DFT results

At the r2SCAN meta-GGA level, Zn4Ag3MgSr2 in P-4m2, #115 shows a permittivity at 633 nm (ε1) of -17 and a permittivity at 633 nm (ε2) of 9.2.

At the r2SCAN meta-GGA level, Zn3Pt4MgCa2 in P-4m2, #115 shows an interband ε2 (3 eV) of 9.9 and an interband ε2 (5 eV) of 4.5.

According to r2SCAN meta-GGA, PuLa3O7 in Cmcm, #63 has an electron density of states mass of 28 m_e, an effective density of conduction states at 300 K of 3.6e+21 per cm³, a distance to the next conduction band of its spin of 0.00 eV, a hole mass of 6.0 m_e, a hole density of states mass of 4.8 m_e and an effective density of valence states at 300 K of 2.6e+20 per cm³.

According to r2SCAN meta-GGA, Cu4Mg in I4/m, #87 has a states at the Fermi level of 0.29 per eV per atom.

According to r2SCAN meta-GGA, Zn2PdMg8 in C2/m, #12 has a resistivity times mean free path along worst axis of 16.3 ×10⁻¹⁶ Ω m².

According to r2SCAN meta-GGA, OsAcLiH6 in P-6m2, #187 has a hole mass (in the ab plane) of 4.3 m_e and a hole mass (along c) of 1.1 m_e.

According to r2SCAN meta-GGA, Ru3ScY2 in Cmmm, #65 has a formation energy of -0.35 eV per atom.

According to r2SCAN meta-GGA, MnZr3 in P4/mmm, #123 has a volume of 21.2 Å³ per atom.